DFT results

With DFT-PBEsol, we obtain for Pd8AgGa2 (space group C2/m, #12) a θD^el of 287.4 K.